DFT results

1. CaPtGa (space group P-6m2), neutral calcium vacancy (V_Ca), supercell size: 36 atoms, reference: pure elements: HSE06 hybrid DFT (remark: doubtful: it includes the strain energy of another functional's geometry) energy of formation 3.00 eV
2. SrSn2As2 (space group R-3m), (11-20) surface, 6.3 Å film: HISS+SOC ionization potential (IP) 4.27 eV